Computed values

[r2SCAN] alpha-quartz silicon(IV) oxide in No. 154, B–Ge defect pair (B_Si–Ge_Si), spin magnetic moments of 1 and 0 μB in charge states 0 and -1, respectively (remark: this method missed its lab check): trap level Et − Ev (0/-) = 1.05 eV, trap depth Ec − Et (0/-) = 5.56 eV
[HSE06] HfZrO4 in Pc, Sc on Hf's site next to a vacancy of O, on the O site with 2 Hf + 1 Zr neighbours at a mean 2.11 Å, net spin 1 μB at charge +2 and 0 μB at charge +1 (remark: the host itself traps this carrier about as well): trap level Et − Ev (2+/+) = 0.43 eV, trap depth Ec − Et (2+/+) = 5.19 eV